DFT results

According to r²SCAN+rVV10, the (010) surface of Ni3Te2Se4 (space group C2/m) (t_film = 7.3 Å) has a density of electronic states g(E) within roughly 0.2 eV on either side of the Fermi level of 0.506 states/eV per atom.
According to BEEF-vdW, the (100) surface of MgScHf (space group P4/nmm) (t_film = 11.1 Å) has a density of electronic states g(E) within roughly 0.2 eV on either side of the Fermi level of 1.147 states/eV per atom.
According to HSE06, the (10-10) surface of HfAu2Al (space group P63/mmc) (t_film = 11.4 Å) (remark: doubtful) has a density of electronic states g(E) within roughly 0.2 eV on either side of the Fermi level of 0.343 states/eV per atom.
According to r2SCAN, the (110) surface of WRhPt (space group I4mm) (t_film = 7.8 Å) has a density of electronic states g(E) within roughly 0.2 eV on either side of the Fermi level of 0.893 states/eV per atom.
At the PBEsol level, the (11-20) surface of Hf4GaAsN2 (space group P-6m2) (6.6 Å film) shows a density of electronic states g(E) within roughly 0.2 eV on either side of the Fermi level of 0.541 states/eV per atom.
At the PBEsol+D3 level, LuCu2Si2 (space group I4/mmm) shows a density of electronic states g(E) within roughly 0.2 eV on either side of the Fermi level of 0.208 states/eV per atom.
According to HSE06, the (110) surface of α-Co2Si (t_film = 7.3 Å) has a density of electronic states g(E) within roughly 0.2 eV on either side of the Fermi level of 0.122 states/eV per atom, a near-EF spin polarization of 87.93 % and a maximum atom-resolved spin moment of 1.827 μ_B.
At the vdW-DF level, a 2D sheet of WSeTe (space group C2/m) (2L) shows a density of electronic states g(E) within roughly 0.2 eV on either side of the Fermi level of 0.263 states/eV per atom.
At the LDA level, a (010) slab of VRh5 (thickness of about 11 Å, with substitution of the outermost Rh by Ir) shows a density of electronic states g(E) within roughly 0.2 eV on either side of the Fermi level of 0.958 states/eV per atom.
At the r²SCAN+D3(BJ) level, the (101) surface of Sn4SbAs2 (space group I-42m) (15.7 Å film) shows a density of electronic states g(E) within roughly 0.2 eV on either side of the Fermi level of 0.360 states/eV per atom.
At the HSE06 level, the (0001) surface of Ag7Cu2 (space group R-3) (13.6 Å film) shows a density of electronic states g(E) within roughly 0.2 eV on either side of the Fermi level of 0.260 states/eV per atom.
According to PBEsol, the (101) surface of Hf4FeSi (space group P4/mcc) (t_film = 6.1 Å) has a density of electronic states g(E) within roughly 0.2 eV on either side of the Fermi level of 1.206 states/eV per atom.